Calculations on neutral interstitial Cd in CdHg<sub>2</sub>S<sub>2</sub>Se (C2) (24-atom cell, from the pure elements) with HSE06+D3(BJ) (remark: doubtful: it includes the strain energy of another functional's geometry) yield a defect formation energy of 1.33 eV.
With r²SCAN, we obtain for neutral interstitial Mg in Mg<sub>2</sub>AgGeTe<sub>4</sub> (I-42m) (32-atom cell, from the pure elements) a defect formation energy of -1.45 eV.
Calculations on Ru<sub>2</sub>IrRhCo<sub>3</sub> (Pm) with GGA-PBEsol yield a mean nearest-neighbour (NN) distance of rhodium for a coordination number of 12 of 2.616 Å and a mean nearest-neighbour (NN) distance of iridium for a coordination number of 12 of 2.614 Å.
With GGA-PBEsol, we obtain for PbZr<sub>3</sub>O<sub>7</sub> (P2<sub>1</sub>/m) a mean atomic volume of 14.7 A^3/atom.
Calculations on a nanosheet of GeI<sub>2</sub> (germanium diiodide) (P6<sub>3</sub>mc) (1 layer) with DFT-LDA yield a hole effective mass m<sub>h</sub>* harmonically averaged over directions of 0.712 m₀.
With DFT-LDA, we obtain for the (010) surface of CaPb2Te3 (Immm) (12.8 Å film) an ionization potential (IP) of 4.85 eV.
With HSE12, we obtain for Hf3Zr4N7 (C2/m) a D(E) averaged from about 0.4 eV below to about 0.4 eV above E<sub>F</sub> of 0.264 states/eV per atom.
With GGA-PBEsol, we obtain for YScCSe (P63mc) a D(E) averaged from about 0.4 eV below to about 0.4 eV above E<sub>F</sub> of 0.116 states/eV per atom.
Calculations on AgAl<sub>7</sub> (R-3m) with TPSS yield a D(E) averaged from about 0.4 eV below to about 0.4 eV above E<sub>F</sub> of 0.353 states/eV per atom.
With GGA-PBEsol, we obtain for a nanosheet of NbCr<sub>2</sub>Se<sub>6</sub> an E<sub>vac</sub> − E<sub>F</sub> of 5.29 eV.
Calculations on a (11-20) slab of CoNi<sub>2</sub>Zn (R-3m) (6.3 Å film) with r²SCAN yield a calculated energy gap of 0.00 eV.
With r²SCAN, we obtain for an Al-for-Co substitution in CuCoSnS<sub>4</sub> (Imma) (1 in 4) an a-axis lattice constant of 7.035 Å, a lattice parameter b of 7.179 Å, a lattice constant c of 10.03 Å, an average distance from the dopant site to its 6 nearest neighbors of 2.435 Å and a volume change per atom of 1.509 %.
Calculations on ordered Rb<sub>0.8</sub>K<sub>0.2</sub>F (I4/m) with GGA-PBEsol yield a G<sub>H</sub> of 15.03 GPa, a polycrystalline Young's modulus (Hill) of 38.55 GPa, a C<sub>11</sub> of 56.59 GPa, a C<sub>12</sub> of 18.41 GPa and a C<sub>13</sub> of 13.73 GPa.
With TASK, we obtain for the Pb_Fe defect in K2TlFeO4 (I-4) (1 out of 4) (remark: not the ground state) a net spin magnetic moment per cell of 16 Bohr magnetons and a largest single-site spin moment (m<sub>max</sub>) of 4.031 Bohr magnetons.
With HSE, we obtain for an Au-for-Ag substitution (14-fold site) in La<sub>4</sub>PdAg<sub>3</sub> (P4/mmm) (1 in 12) a D(E) averaged from about 0.4 eV below to about 0.4 eV above E<sub>F</sub> of 0.723 states/eV per atom.
With rev-vdW-DF2, we obtain for a (10-10) slab of Sc<sub>4</sub>Rh<sub>2</sub>AuCu (R-3m) (6.6 Å film) an E<sub>vac</sub> − E<sub>F</sub> of 3.60 eV.